Calculated properties

Task: estimate the HSE06-D3//r²SCAN+rVV10 result for HfCp2Me2 adsorbed on diamond(100)-(2×1), with one H on each dimer atom (coverage 0.99 per nm², intact) (remark: not checked against measurements).
Answer: E_slab+ads − E_slab − E_ads,free -0.65 eV

Q: What does HSE06-D3//r²SCAN+rVV10 give for ZrCl4 at the mono-H-terminated Si(110) surface, one H per topmost Si (coverage 0.80 per nm², intact) (remark: not checked against measurements)?
A: The E_slab+ads − E_slab − E_ads,free is -0.54 eV.

Task: estimate the rev-vdW-DF2//r²SCAN+rVV10 result for benzotriazole adsorbed on β-Si3N4(0001) with 6.0 NH2 and 6.0 NH per nm² (coverage 0.67 per nm², intact) (remark: not checked against measurements).
Answer: E_slab+ads − E_slab − E_ads,free -0.72 eV

Task: estimate the ωB97M-V//r²SCAN+rVV10 result for SiHMe3 adsorbed on bare α-quartz SiO2(0001), closed by siloxane bridges (coverage 0.70 per nm², intact) (remark: not checked against measurements).
Answer: E_slab+ads − E_slab − E_ads,free -0.33 eV

Task: estimate the RPBE//rev-vdW-DF2 result for cyclo[CH2CH2CH2CH2CH2]* on Ru(10-15) (remark: the same calculation in rev-vdW-DF2 missed its lab check).
Answer: chemisorption or physisorption energy (negative if bound) 0.24 eV and formation energy ΔE_f with respect to gaseous CH4 and H2 4.34 eV

Q: What does RPBE-D3//r²SCAN+rVV10 give for 1,3-dimethylimidazol-2-ylidene adsorbed on amorphous HfO2 with 6.7 OH per nm² (coverage 0.84 per nm², intact) (remark: not checked against measurements; one small patch, and a learned potential made the glass)?
A: The E_slab+ads − E_slab − E_ads,free is -1.59 eV.

Task: estimate the r²SCAN+rVV10 result for AlMe2Cl adsorbed on bare anatase TiO2(001) (coverage 0.78 per nm², intact) (remark: not checked against measurements; the real surface's reconstruction is left out; counts from the monomer, though the vapour can be largely dimers; at best metastable, as a reacted form is lower in r2SCAN+rVV10).
Answer: E_slab+ads − E_slab − E_ads,free -3.19 eV

Q: What does RPBE//rev-vdW-DF2 give for N2 on the (110) surface of molybdenum (remark: the same calculation in rev-vdW-DF2 missed its lab check)?
A: The chemisorption or physisorption energy (negative if bound) is -0.78 eV and the formation energy ΔE_f with respect to gaseous NH3 and H2 is 0.83 eV.

Q: What does RPBE-D3//r²SCAN+rVV10 give for MeOH adsorbed on amorphous Al2O3 with 7.2 F per nm² (coverage 0.90 per nm², intact) (remark: not checked against measurements; one small patch, and a learned potential made the glass; the surface is metastable, as it has a lower form)?
A: The E_slab+ads − E_slab − E_ads,free is -1.34 eV.

Q: What does RPBE-D3//r²SCAN+rVV10 give for atomic Cl adsorbed on bare Ge(111), with adatoms and rest atoms (2×2) (coverage 0.60 per nm²) (remark: the same calculation in r2SCAN+rVV10 missed its lab check; the gap nearly closes, so it's sensitive to the cell and method)?
A: The E_slab+ads − E_slab − E_ads,free is -3.10 eV and the adsorption energy using one-half the total energy of free Cl2 as the zero is -1.80 eV.

Task: estimate the HSE06-D3//r²SCAN+rVV10 result for 1,2,4-triazole adsorbed on hydroxylated monoclinic ZrO2(-111), with 4.5 bridging OH per nm² (coverage 0.75 per nm², intact) (remark: not checked against measurements).
Answer: E_slab+ads − E_slab − E_ads,free -1.50 eV

Q: What does optB88-vdW//rev-vdW-DF2 give for NH3(ad) on an Ir(111) slab preloaded with 1.9 C5H4Et groups per nm² (1.61 nm² cell) (remark: the same calculation in rev-vdW-DF2 missed its lab check on clean surfaces)?
A: The chemisorption or physisorption energy (negative if bound) is -0.94 eV.

Task: estimate the optB88-vdW//rev-vdW-DF2 result for HCHO on Co/Si-terminated CoSi2(110) (remark: the same calculation in rev-vdW-DF2 missed its lab check).
Answer: chemisorption or physisorption energy (negative if bound) -2.02 eV and formation energy relative to CH4(g), H2O(g) and H2(g) 0.24 eV

Q: What does r²SCAN+rVV10 give for N2O on an unpassivated rutile SnO2(110) surface (coverage 0.78 per nm², intact) (remark: depends on the slab's thickness)?
A: The E_slab+ads − E_slab − E_ads,free is -0.65 eV.

Q: What does r²SCAN+rVV10 give for distorted cubic TaN(100), bare, with adsorbed ZrCl4 (coverage 0.65 per nm², intact) (remark: this method missed its lab check; the thin slab distorts; the surface is metastable, as it has a lower form)?
A: The E_slab+ads − E_slab − E_ads,free is -4.63 eV.

Q: What does RPBE//rev-vdW-DF2 give for Al(CH2CHCH2)(C2H5)2 on Al/Ni-terminated NiAl(110) (remark: the same calculation in rev-vdW-DF2 missed its lab check)?
A: The chemisorption or physisorption energy (negative if bound) is 0.12 eV and the formation energy relative to Al(s), CH4(g) and H2(g) is 7.07 eV.